Simulation summary

Compound  Space group  Case  Functional  Remark  ²⁹Si principal hyperfine coupling constant (smallest in magnitude) [MHz]  Middle principal silicon-29 HFC value by magnitude [MHz]  Silicon-29 hyperfine interaction along the principal axis of strongest coupling [MHz]
4H-SiC  P63mc  Mg on Si's site next to P on C's site, 4H polytype, charge 0, spin 1/2, on the quasi-cubic site of C and the quasi-cubic site of Si, about Cs symmetry, nucleus: Si with 4 C at 1.87 to 1.91 Å, 1.88 Å from the atom with the most spin  DFT-HSE06  the isotropic part lacks core polarization  24.0  26.4  27.4